{"formula": "gallium mononitride", "case": "In_Ga-Zn_Ga associate, charge 0, spin 1/2, about Cs symmetry, nucleus: Ga with 4 N at 1.91 to 1.95 Å, 3.8 Å from the atom with the most spin, mean of 2 alike", "xc": "DD-PBE0 on HSE06 geometries", "remark": "the isotropic part lacks core polarization", "gallium-69 contact hyperfine constant [MHz]": -29.6, "dipolar hyperfine coupling T(⁶⁹Ga) (A∥ = A_iso + 2T) [MHz]": -0.67}